Computed values

Formula	Symmetry	Case	Functional	Remark	Result
cyclo[C(CO)CHCHCHCH]* + * → cyclo[C(CO)CCHCHCH]* + H* over Pt(111)	-	-	RPBE//rev-vdW-DF2	not checked against measurements	reaction energy (each species adsorbed separately) 0.54 eV
alpha-gallia	-	point defect Mgᵢ, charge +2, no free-carrier scattering, averaged over directions	PBEsol (partly with r²SCAN force constants) + T-matrix and Boltzmann transport	the same calculation in r2SCAN missed its lab check on dopants that give free carriers; the defect's scattering is probably a little low	threshold defect concentration (lowering the lattice thermal conductivity at 300 K by 10%) 4.3e+19 cm⁻³; threshold defect concentration (lowering the lattice thermal conductivity at 300 K by 50%) 7.7e+20 cm⁻³
aluminum arsenide	F4̄3m	Mn_Al at the As core of the 90° Shockley partial dislocation, Burgers vector 1/6⟨112⟩, line along ⟨110⟩, glide plane (111), core structure: glide set, with the double-period reconstruction, one defect per 16.1 Å of line	r2SCAN meta-GGA	-	distance from Mn to its nearest atom (at the core, charge -1) 2.52 Å; Löwdin charge of Mn (at the core, charge -1) 1.09 e; Hirshfeld moment of Mn (at the core, charge -1) 4.41 μB; distance of its best site from the core's centre (charge -1) 0.8 Å; excess Voronoi volume of its best site in the clean core (charge -1) 2.6 %
the gas-phase dissociation VCpF⁻ → VF + Cp⁻	-	-	ωB97M-V//ωB97X-D3(BJ)	not checked against measurements; a ground state's spin is unsure; the ion is at best metastable; a dipole-bound anion wouldn't show in this basis	dissociation energy at 0 K 2.65 eV
alpha-quartz silicon dioxide	-	Al_{Si}-Hf_{Si}, charge 0, C1 symmetry, local vibrational mode: the only one, mostly of atoms other than the defect's Al, in a phonon gap	r2SCAN meta-GGA	its lab check passed, but had no case like this	isotope shift of the harmonic wavenumber (¹⁸O in place of ¹⁶O at an O 1.75 Å from the defect's Al) -36.5 cm-1
a 5-atom Au cluster on monolayer MoSe2	-	lowest form found, unreacted with the surface	DFT (PBEsol)	the same calculation in r2SCAN+rVV10 missed its lab check	binding energy per atom against isolated adatoms (positive if bound) 1.24 eV; energy to detach one atom as an isolated adatom 1.37 eV; energy per atom relative to the bulk metal 1.39 eV; binding energy per atom against free atoms (positive if bound) 2.34 eV; energy to split into adsorbed clusters of 3 and 2 atoms 1.57 eV
thermal ALD of Cu on Cu(111) from [Cu(iPr-amd)]2, then Al(CH3)3	-	doses: 10 Pa for 2 s then 100 Pa for 10 s, with 5 s purges, iPr-amd: N,N'-diisopropylacetamidinate	a mean-field microkinetic model on RPBE//rev-vdW-DF2 (worse than guessing on published processes)	this model missed its lab check; the precursor already loosens a ligand as it lands; the model has no sink for the precursor's carbon, so any that stays limits growth; no growth of Cu, with solid C favoured; that may be false, as this functional puts deposition too far uphill; the co-reactant alone keeps depositing its own metal	net Cu growth per cycle (400 °C) 0.00 atoms/nm²
amorphous ternary oxide containing gallium and zinc in a mole ratio of 1 to 5	-	Zn atom (neighbours O at 1.93, 1.94 and 1.95 Å; H at 1.68 Å; nearest metal Ga at 2.82 Å; 1.68 Å from the defect) at an O vacancy with one H 2.1 Å away (charge -1; as H on metal; the missing O was bonded to 1 Ga and 2 Zn; the metals nearest to the vacant site are Ga at 1.4 Å, Zn at 1.7 Å, Zn at 1.7 Å, Zn at 2.9 Å and Ga at 3.2 Å)	r2SCAN meta-GGA	not checked against measurements; a learned potential made the glass; metals trap two of the electrons, and in HSE06 such forms are almost never as stable as charge +1; without the cell's charged background, about 0.2 eV higher per unit of positive charge; with the core hole its sign may differ	initial-state Zn 1s binding-energy shift (relative to its element's mean in the defect-free film) 0.06 eV; initial-state Zn 1s binding-energy shift (relative to the same atom without the defect) -0.23 eV